| Compound | Space group | Method | Result |
|---|---|---|---|
| Ag2HgSiSe2S2 | C2 | r2SCAN | rms displacement along one axis at 0 K (Ag) 0.061 Å; rms displacement along one axis at 0 K (Hg) 0.049 Å; rms displacement along one axis at 0 K (Si) 0.050 Å; rms displacement along one axis at 0 K (Se) 0.048 Å; rms displacement along one axis at 0 K (S) 0.055 Å |
| Pt1 Sr3 Zn2 | Pnma | r2SCAN | field gradient Vzz (Pt) 14.5 ×10²¹ V/m²; field gradient's asymmetry (Pt) 0.21 |